Formula; Symmetry; Theory; Bulk modulus B [GPa]
monoclinic AuIr2Zn3; #10; PET-OMAD-S (machine-learned potential); 193